Task: estimate the r²SCAN+rVV10 result for KSe₃ in C2.
Answer: mean atomic volume 30 Å3/atom

Q: What does r²SCAN+rVV10 give for C22H24O6S2 in P-1?
A: The mean atomic volume is 9 Å3/atom.

Task: estimate the r²SCAN+U result for Mn₃Ti₅O₁₆ in Cm.
Answer: mean atomic volume 11 Å3/atom

Q: What does DFT-r2SCAN give for SrCo₂GeN in Cmcm?
A: The mean atomic volume is 15 Å3/atom.

Task: estimate the r²SCAN+rVV10 result for GdTeI in Pmmn.
Answer: mean atomic volume 39 Å3/atom

Task: estimate the DFT-r2SCAN result for LaCo₂Sb₂ in I4/mmm.
Answer: mean atomic volume 21 Å3/atom

Q: What does DFT-r2SCAN give for K2ScTiAs2O in Immm?
A: The mean atomic volume is 22 Å3/atom.

Task: estimate the r²SCAN+rVV10 result for Y₆IrI₁₀ in P1̄.
Answer: mean atomic volume 37 Å3/atom

Q: What does r²SCAN+rVV10 give for CsAg₂RuBr₈ in P1̄?
A: The mean atomic volume is 29 Å3/atom.

Task: estimate the DFT-r2SCAN result for TiPd5In4 in P4/mmm.
Answer: mean atomic volume 17 Å3/atom

Q: What does DFT-r2SCAN give for Sc4TiIn3 in I4/mmm?
A: The mean atomic volume is 22 Å3/atom.

Task: estimate the DFT-r2SCAN result for La₂Pd₆GeB in R3̄m.
Answer: mean atomic volume 18 Å3/atom